Hf3W2Si3 (P6_3/mcm)
functional: MACE-MPA-0 (machine-learned potential)
wavenumber of the lowest-lying optical phonon at the Brillouin zone centre (negative if imaginary): 53.15 1/cm

GeSi7 (Pmm2), P = 2 GPa
functional: LDA
wavenumber of the lowest-lying optical phonon at the Brillouin zone centre (negative if imaginary): 105.7 1/cm

MoSSe, sheet
functional: PBEsol
wavenumber of the lowest-lying optical phonon at the Brillouin zone centre (negative if imaginary): 207.1 1/cm

AlGaP2 (P-4m2), lattice parameters set to AlGaAs2 values
functional: LDA
wavenumber of the lowest-lying optical phonon at the Brillouin zone centre (negative if imaginary): 131.5 1/cm
⟨ε∞⟩: 10.16

InGaSbAs (R3m)
functional: PET-OMat-S (machine-learned potential)
wavenumber of the lowest-lying optical phonon at the Brillouin zone centre (negative if imaginary): 40.38 1/cm

NbW3AlN5 (P3m1)
functional: MACE-MPA-0 (machine-learned potential)
wavenumber of the lowest-lying optical phonon at the Brillouin zone centre (negative if imaginary): 25.90 1/cm

In3GaAs4 (P-43m), lattice parameters set to In3GaP4 values
functional: PBEsol
wavenumber of the lowest-lying optical phonon at the Brillouin zone centre (negative if imaginary): 16.67 1/cm

MgZnSi2O6 (R3)
functional: MACE-MPA-0+D3(BJ) (machine-learned potential)
wavenumber of the lowest-lying optical phonon at the Brillouin zone centre (negative if imaginary): 150.6 1/cm

AlVO4 (aluminum vanadate) (I4_1/a)
functional: PBEsol
wavenumber of the lowest-lying optical phonon at the Brillouin zone centre (negative if imaginary): -118.9 1/cm
⟨ε∞⟩: 5.686
direction-averaged n(0): 2.385
birefringence (ne − no): -0.172

layered hexagonal aluminum nitride (P6_3/mmc), (10-10) plane strained biaxially by +1.5%, remaining dimensions unchanged
functional: r²SCAN
wavenumber of the lowest-lying optical phonon at the Brillouin zone centre (negative if imaginary): 170.2 1/cm
⟨ε∞⟩: 4.366
direction-averaged n(0): 2.090
expt.: unstrained AlN (P63mc): electronic permittivity = 4.6; unstrained AlN (wurtzite, P63mc): refractive index = 2.2 (300 K)

Mn3Co6Zn2Sb (P-3m1)
functional: PET-OMat-S (machine-learned potential)
wavenumber of the lowest-lying optical phonon at the Brillouin zone centre (negative if imaginary): 90.09 1/cm

1T-SnSe2 (P-3m1), +2.4% biaxial strain in the (0001) plane, other dimensions held
functional: PET-OMAD-S+D3(BJ) (machine-learned potential)
wavenumber of the lowest-lying optical phonon at the Brillouin zone centre (negative if imaginary): 139.7 1/cm

NbMo2 (P-3m1), +1.5% shear strain between [1-100] and [0001]
functional: PBE
wavenumber of the lowest-lying optical phonon at the Brillouin zone centre (negative if imaginary): 197.0 1/cm

Ta3NbWMo3 (Cmm2)
functional: PET-OMAD-S (machine-learned potential)
wavenumber of the lowest-lying optical phonon at the Brillouin zone centre (negative if imaginary): 38.87 1/cm

MgGeN2 (magnesium germanium nitride) (R3m), ε_biax = +1.5% in the (0001) plane
functional: PET-OMat-S (machine-learned potential)
wavenumber of the lowest-lying optical phonon at the Brillouin zone centre (negative if imaginary): 160.0 1/cm

GeSSe, 2D form, biaxially strained in plane by +1.5%
functional: LDA
wavenumber of the lowest-lying optical phonon at the Brillouin zone centre (negative if imaginary): 136.1 1/cm